Computed values

compound  space group  system  theory  remark  result
BiSiTe3  R-3  non-spin-polarized  r2SCAN+D4  -  density 6.06 g/cm^3
Ir(111) on Ga2O3(01−12) (corundum structure)  -  -  r2SCAN+rVV10  this method failed a lab check: a work of adhesion's change between two substrates  work of interfacial separation per unit area 1.78 J m-2; work of adhesion (capped at twice the metal surface energy) 1.78 J m-2; θc 113 deg
I-42d ZnGeP2(100) on I4/mmm Sr2TiO4(001)  -  -  r2SCAN+rVV10  -  interface separation energy 1.08 J m-2; minimum distance across the interface d_min 1.82 Å; interface dipole potential step ΔV 2.66 eV
P-3m1 SnSe2(0001) on R3m InSe(0001)  -  -  r2SCAN+rVV10  -  interface separation energy 0.273 J m-2; minimum distance across the interface d_min 3.83 Å; interface dipole potential step ΔV 0.109 eV